Calculations on SrAg₂Si₂ [I4/mmm] with rSCAN yield a density of states within about 0.4 eV of the Fermi level of 0.296 states/eV per atom.
With HSE12s, we obtain for a (110) slab of Cr₂Al₃ [P4₁32] (9.1 Å thick) a computed band gap of 0.0 eV.
Calculations on a neutral Al-on-Sb antisite in GaAl₂As₂Sb [Imm2] (30-atom cell, chemical potentials of the pure elements) with PET-MAD-S 1.6 (machine-learned potential) yield a formation energy of 2.5 eV.
With SevenNet-0 (machine-learned potential), we obtain for Ti₄H₇F [P4̄3m] a highest zone-centre vibration of the computed cell of 806.8 cm⁻¹ and an energy of mixing from TiH2 and TiF2 in the Fm-3m structure of 27.45 meV/atom.
With optB88-vdW, we obtain for Mo₂WAl [P4/mmm] a volume of 16 Å³ per atom.
With r²SCAN+SOC, we obtain for TiTaMoIr [F4̄3m] a density of states within about 0.2 eV of the Fermi level of 0.239 states/eV per atom and a mean Fermi velocity of 4.186 10⁵ m/s.
Calculations on Fe₂SiGe₇As₃P₅ [P1] with r²SCAN+rVV10 yield an onset of strong absorption (10 per μm) of 1.789 eV, a reflectance at 589 nm of 47.56 %, a refractive index at 589 nm of 5.255, an extinction coefficient at 589 nm of 0.980, a refractive index at 193 nm of 1.433 and an extinction coefficient at 193 nm of 3.021.
Calculations on Hf substituting for Sc in ScCuZrSe4 [Imma] (1 in 4) with r²SCAN+D3(BJ)-ATM yield a substitution energy of 0.9 eV.
With SCAN+rVV10, we obtain for Sc₂Te₃ (scandium(III) telluride) [R3̄] a hole mass (harmonic mean over directions) of 0.204 m_e.
Calculations on Sr₂Pd₂Bi₃ [C2/m] with r²SCAN yield a formation energy of -0.6 eV per atom.
With LDA, we obtain for a neutral Ag-site vacancy in AgF₂H [R3̄m] (supercell of 32 atoms) a net spin moment of the cell of 1 μB and a largest spin moment on one atom of 0.201 μB.
Calculations on a neutral C-on-Si antisite in Ti2CSi [P63/mmc] (32-atom cell) with r²SCAN+D3(BJ)-ATM yield a density of states within about 0.4 eV of the Fermi level of 0.387 states/eV per atom.